DFT results

Task: estimate the mBEEF result for Ba2MgS3 (space group P-3m1).
Answer: volume per atom 27.5 A^3/atom

Task: estimate the HSE06 result for Ta2Mo5 (space group I4/mmm).
Answer: volume per atom 16.1 A^3/atom

Task: estimate the r2SCAN+D3(BJ)-ATM result for RbPdO6Br (space group P312).
Answer: volume per atom 15.3 A^3/atom

Q: What does PBEsol give for wolframite-type ScTaO4 (space group P2/c) (-1% uniaxial strain along [010])?
A: The volume per atom is 11.5 A^3/atom.

Q: What does r2SCAN give for ScTi2Nb3Mo3Ga3 (space group Cmm2)?
A: The volume per atom is 16.5 A^3/atom.

Task: estimate the MACE-MPA-0 (machine-learned potential) result for Ba2CdCu (space group R3m).
Answer: volume per atom 42.4 A^3/atom

Task: estimate the PBEsol result for Ga2AlNP2 (space group P3m1) (+1% isotropic strain within the (0001) plane).
Answer: volume per atom 17.3 A^3/atom

Task: estimate the HSE06+D3 result for AuPS2 (space group Pm) (+1% isotropic strain within the (100) plane).
Answer: volume per atom 23.3 A^3/atom

Q: What does HSE06 give for Tl2PbI3Cl (space group Cm)?
A: The volume per atom is 46.0 A^3/atom.

Q: What does PBEsol give for BaYCuSe3 (space group Cmcm) (-2% biaxial strain in the (001) plane)?
A: The volume per atom is 24.0 A^3/atom.

Q: What does HSE06 give for GeCu2O4 (space group C2/c) (+1.2% uniaxial strain along [100])?
A: The volume per atom is 10.9 A^3/atom.

Task: estimate the PBEsol result for ordered Sc0.4In0.2Al0.4N (space group R-3m) (-1.2% isotropic strain within the (0001) plane).
Answer: volume per atom 10.1 A^3/atom

Q: What does r2SCAN give for CsK2Br3 (space group I4/mmm)?
A: The volume per atom is 41.1 A^3/atom.

Task: estimate the rev-vdW-DF2 result for ordered In0.25Al0.75P (space group Pmm2).
Answer: volume per atom 21.9 A^3/atom

Task: estimate the r2SCAN result for Li2LuBiTe4 (space group P2/m).
Answer: volume per atom 29.0 A^3/atom

Q: What does r2SCAN give for barium iron tantalate (Ba2FeTaO6) (space group Fm-3m) (remark: not the ground state)?
A: The volume per atom is 13.4 A^3/atom.

Q: What does MACE-MPA-0 (machine-learned potential) give for Sr2Na2AsPO8 (space group Amm2)?
A: The volume per atom is 15.2 A^3/atom.

Q: What does LDA give for Al2Ga2N3P (space group Cm)?
A: The volume per atom is 12.6 A^3/atom.

Q: What does MACE-MPA-0 (machine-learned potential) give for Co4Ag (space group Immm)?
A: The volume per atom is 12.5 A^3/atom.

Task: estimate the HSE06 result for magnesium indium selenide (MgIn2Se4) (space group I-4).
Answer: volume per atom 29.0 A^3/atom

Q: What does r2SCAN give for CaInVF6 (space group P312) (-2.25% [0001] uniaxial strain)?
A: The volume per atom is 17.5 A^3/atom.

Q: What does PBEsol give for AlGaO2 (space group Cc)?
A: The volume per atom is 15.1 A^3/atom.

Task: estimate the HSE12 result for SrPtZn (space group P63/mmc).
Answer: volume per atom 24.0 A^3/atom

Q: What does PET-OMat-S (machine-learned potential) give for TiNi4Ga (space group F-43m)?
A: The volume per atom is 12.3 A^3/atom.